Crystal; Symmetry; System; Method; Remark; Result
BaAgIn2; R3m; -; PBEsol; -; formation energy -0.33 eV/atom
fluorite-type In2Au; -; +1.6% uniaxial strain along [111]; HISS; -; "density of states within about 0.2 eV of the Fermi level 0.290 states/eV per atom; mean Fermi velocity 14.05 10⁵ m/s; uniaxial stress, positive in tension 0.734 GPa"
monoclinic AgKRbP; No. 11; -; r²SCAN; doubtful: two programs disagree under PBEsol; hole mass (harmonic mean over directions) 2.756 m_e
orthorhombic AgPdSc; No. 63; +3% shear strain between [010] and [100]; HSE12s; -; "density of states within about 0.2 eV of the Fermi level 0.358 states/eV per atom; energy relative to the unstrained cell 2.592 meV/atom; shear stress 1.607 GPa"